Calculated properties

We ran ωB97M-V/SMD//B3LYP-D4 on scission of the Ge–O linkage in Ge(GeH3)(OH)2–OGeH3 (cluster representing the native oxide on Ge) by H3PO4 in water (associative pathway, 3 additional explicit waters, etchant concentration 1 mol/L) (remark: this method missed its lab check) and found that its gas-phase electronic component of the free-energy barrier at 25 °C is -66.6 kJ/mol, its ΔΔG‡_solv (continuum model, 25 °C) is 46.2 kJ/mol, its ΔZPVE term in ΔG‡ (25 °C) is 4.5 kJ/mol, its thermal enthalpy correction to ΔG‡ (excluding ZPE) at 25 °C is -4.4 kJ/mol and its -TΔS term in the Gibbs free energy barrier at 25 °C is 67.9 kJ/mol.
We ran rev-vdW-DF2 on CHCCCHCHC* → CCHCHC* + CHC* on Rh(211) precovered with 5.6 O atoms/nm² (supercell area of 1.07 nm²) (remark: the layer rearranges into a higher form than its reference, and a lower one may exist; the search may have missed a lower arrangement of the layer) and found that its C···C distance in the TS, breaking bond is 1.93 Å, its TS imaginary mode frequency with a frozen slab (absolute value) is 101 cm^-1, its q_Bader(ads) at the TS is -0.88 e and its ΔZPE‡ (forward) is -0.08 eV.
We ran HSE on a gallium dopant on an aluminum site next to a nitrogen dopant on an oxygen site in theta-Al2O3 (charge 0, spin 1/2, on the Al site with 4 O at a mean 1.77 Å and the O site with 3 Al at a mean 1.79 Å, about C1 symmetry, nucleus: O with 3 Al at 1.75 to 1.88 Å, 2.72 Å from the atom with the most spin) and found that its a_iso(¹⁷O) is -2.38 MHz, its ¹⁷O dipolar hyperfine coupling T (A∥ = a_iso + 2T) is -2.78 MHz, its ¹⁷O quadrupole coupling constant is 2.98 MHz, its quadrupolar asymmetry parameter η_Q is 0.15, its integrated spin magnetization in the atom's Voronoi volume is 0.013 electrons and its integrated p spin density inside the atomic PAW sphere is 0.012 electrons.
When an O atom (bonded to 4 In; 1.73 Å from the defect) at an O vacancy (charge +2; the missing O was bonded to 4 In; nearest metals In at 2.1 Å, In at 2.3 Å, In at 2.6 Å, In at 2.7 Å and In at 3.3 Å) in amorphous form of In2O3 is calculated with r²SCAN (remark: such values missed their lab check; a learned potential made the glass), the ¹⁷O quadrupole coupling constant (C_Q) is 3.27 MHz and the η_Q is 0.73.
We ran rev-vdW-DF2 on COOH adsorbed on I-precovered Mo(321) with 5.4 I atoms per nm² (supercell area of 1.11 nm²) and found that its d(O_ads–Mo_surf), shortest is 2.14 Å, its d(C_ads–Mo_surf), shortest is 2.14 Å, its oxygen–carbon bond length in the adsorbate is 1.35 Å and its oxygen–hydrogen bond length in the adsorbate is 0.98 Å.
When Nb migration by the vacancy mechanism in Ta2AlC (P63/mmc) (on Al's site, paired with a vacancy of Al) is calculated with optB86b-vdW on r2SCAN geometries (remark: the same calculation in r2SCAN missed its lab check; diffusion in real samples may be far faster), the activation energy for diffusion including the vacancy formation energy relative to bulk aluminum is 4.19 eV.
We ran r²SCAN on a magnesium dopant on a zinc site in zinc-blende ZnS and found that its net atomic charge of Mg from Bader analysis, defect charge state 0 is 1.67 e.
We ran r2SCAN with half a core hole on an O atom (of a hydroxyl; neighbours Ga at 2.03 Å (which has 5 O), In at 2.26 Å (6 O), Zn at 2.38 Å (5 O); H at 0.968 Å; 0.97 Å from the defect) at interstitial H (charge +1; as a hydroxyl; nearest metals Ga at 2.5 Å, Zn at 2.7 Å, Zn at 2.7 Å, In at 2.8 Å and Zn at 2.8 Å) in amorphous phase of InGaZnO4 (3 K/ps quench) (broadening = 1 eV, energy calibrated to expt. ZnO peak) (remark: such values missed their lab check; a learned potential made the glass) and found that its O K-edge onset energy (σ = 0.25 Mb) is 533.66 eV, its O K-edge XAS centroid (528–548 eV) is 539.92 eV, its O K-edge NEXAFS peak position (1st of 4) is 536.0 eV, its O K-edge absorption peak energy (2nd of 4 peaks) is 538.1 eV, its position of the 3rd of 4 oxygen K-edge X-ray absorption peaks is 540.0 eV and its 4th peak energy in O K-XANES (of 4 peaks) is 543.3 eV.
We ran HISS on a tin dopant on a hafnium site next to a hydrogen interstitial in m-HfO2 (spin state with total moment 1 μB for defect charge -2 and 0 μB for defect charge -3) (remark: one charge is never the lowest (negative U); the pair isn't bound at some charges; the host also self-traps holes; such values missed their lab check) and found that its full width at half maximum of the emission band at 0 K for hole capture at charge -3 is 0.53 eV.
We ran HSE06-D3(BJ)//r2SCAN+rVV10 on the etch step (*N)2SnF2 + HF(g) + H2O(g) → (*N)SnF3···*NH + H2O(g) (HF adding across the Sn-N back bond, with H2O as the proton's relay; once the site has reacted with 1 HF; Sn in place of the reacting Si atom; the site also has a dative bond to *NH2) on β-Si3N4(0001) slab capped with 6.0 NH2/nm² and 6.0 NH/nm² (cell area 1.50 nm²) (remark: r2SCAN+rVV10 missed its lab check on barriers) and found that its transition-state energy minus the sum of the isolated reactant energies is -0.55 eV, its reverse activation barrier with respect to the adsorbed final state is 0.77 eV and its effective activation energy E_a,eff (largest rise from any state to any subsequent state, desorption included) is 0.78 eV.
We ran ωB97M-V/SMD//B3LYP-D4 on Hf–O bond cleavage in Hf(OH)2F-OHf(OH)3 (a cluster model of HfO2) by H2O2 in aqueous solution with the reagent's O–O bond left intact (with 3 extra explicit water molecules and 1 M etchant, route where the new group first attaches to the metal) (remark: this method missed its lab check; the change with temperature is unreliable; the metal has fewer neighbors than in many solids, so may react far more easily than its film; the metal may hold too few waters; ωB97M-V's barriers on metals are below measured ones; forms with a further bridge, which can be much lower, were left out) and found that its activation free energy at 80 °C (largest rise from the reactants or any earlier minimum) is 65.2 kJ/mol and its log10 of the pseudo-first-order Eyring rate constant per bond in s⁻¹ at 80 °C and 1 mol/L etchant is 3.2.
When a technetium dopant on a magnesium site in MgO (charge +3, spin 1, about D4h symmetry, nucleus: Tc with 6 O at 1.93 to 2.01 Å, part of the defect and with the most spin) is calculated with HSE, the integrated spin magnetization in the atom's Voronoi volume is 1.550 electrons, the site-projected net spin of s character (PAW sphere) is 0.007 electrons, the integrated p spin density inside the atomic PAW sphere is 0.005 electrons, the integrated d spin density inside the atomic PAW sphere is 1.505 electrons and the atomic f spin population ρ_f (PAW sphere) is 0.001 electrons.